CoSn2 (I4/mcm), Fe dopant on a Co site (FeCo), 1 of 8 replaced | DFT-LDA (remark: doubtful: it includes the strain energy of another functional's geometry) | substitution energy E_sub: 0.30 eV
MgPb2Sn3Te6 (C2/m) | r2SCAN meta-GGA (remark: doubtful: it includes the strain energy of another functional's geometry) | formation energy: -0.43 eV per atom
CHf8N4 (R-3m), O dopant on a N site (ON) (site 2 of 2), 1 of 8 replaced | HSE06 hybrid DFT | substitution energy E_sub: -0.80 eV
Ti4Fe4CoIr3In4 (P-43m) | r2SCAN meta-GGA (remark: doubtful: the cell and its end members may not have kept one structure) | energy of mixing ΔE_mix (reference states: TiFeIrIn and TiFeCoIn, both in space group F-43m): -28.65 meV atom⁻¹
Ga3RhSn2Y3 (10-10) surface (P-62m), 6.2 Å thick film | N12 (remark: doubtful) | average DOS within approximately ±0.2 eV of the Fermi level: 0.634 states/eV per atom
Al4FeGe2Sc2 (100) surface (I4/mmm), 8.0 Å thick film | r2SCAN meta-GGA (remark: doubtful) | WF: 4.20 eV
WVS3Se (Imm2) | r2SCAN+D3(BJ) | average DOS within approximately ±0.4 eV of the Fermi level: 0.135 states/eV per atom | near-EF spin polarization: -54.15 % | maximum site-projected spin moment: 1.013 μB
MoTa5 (100) surface (C2/m), 19.6 Å thick film | r2SCAN meta-GGA | WF: 3.80 eV
Mg2Hg3Zn2SbTe6 (P1), far pair | DFT (PBEsol) (remark: doubtful: the cells may differ in a second way, such as a distortion that only some of them made, so their differences needn't come from the stated change) | energy of the pair relative to the two isolated defects: 0.304 eV
N5TiZr4 (I4/m) | vdW-DF2 (remark: doubtful: it includes the strain energy of another functional's geometry) | formation energy: -1.65 eV per atom
As2FeO6Sr2 (C2/m), neutral O vacancy (VO) (3-fold site), 33-atom supercell | HISS | calculated energy of the lowest unoccupied state relative to the highest occupied state: 2.930 eV | cell spin magnetic moment: 12 μB | maximum site-projected spin moment: 3.556 μB
Hf2N3Y2 (C2/m) | r2SCAN meta-GGA | a-axis lattice constant: 11.47 Å | cell parameter along the b axis: 3.369 Å | c-axis lattice parameter: 5.708 Å | mass per unit volume: 9.037 g cm⁻³ | avg. NN distance rNN: 2.262 Å | β (conventional cell): 106.1 °
MgLa2VO6 (R-3) | HISS | maximum site-projected spin moment: 0.843 μB
Sn4Ge11Si (P3m1), neutral Ge vacancy (site 6 of 11), 48-atom cell | DFT (PBEsol) | average DOS within approximately ±0.4 eV of the Fermi level: 0.183 states/eV per atom
Al6NiZn2 (10-10) surface (P-62m), 6.0 Å thick film | DFT (PBEsol) | specific surface energy: 1.05 J m⁻²
SrAgAl5Ga (P4mm) | PET-OMAD-S (machine-learned potential) | V/N: 20.0 Å^3/atom
PtRu (10-11) surface (R-3m), 4.7 Å thick film | HSE12s | WF: 5.39 eV
RhTa (P4/nmm), Sn dopant on a Ta site (SnTa), 1 of 16 replaced | HSE06 hybrid DFT | average DOS within approximately ±0.4 eV of the Fermi level: 0.633 states/eV per atom
Cr2NRh (R3m) | DFT (PBEsol) | V/N: 10.2 Å^3/atom
Mg6In2N (P4/mmm) | DFT-LDA | average DOS within approximately ±0.4 eV of the Fermi level: 0.339 states/eV per atom
Mg3Sn5O8 (Cmm2), sheet, 1 layer | DFT-LDA | directionally averaged hole effective mass (harmonic mean): 2.764 m0
KSnH (Ama2) | DFT-LDA | me*: 0.42 m0
Ba2H6LiNa (P4/mmm) | HSE06 hybrid DFT | calculated largest Eg near the Fermi energy: 3.124 eV | calculated energy of the lowest unoccupied state relative to the highest occupied state: 3.124 eV
Sr2Au4Ga3Al (P-4m2), neutral Ga interstitial, 30-atom cell, from the pure elements | HSE06 hybrid DFT (remark: doubtful: it includes the strain energy of another functional's geometry) | defect formation enthalpy ΔHf: 1.30 eV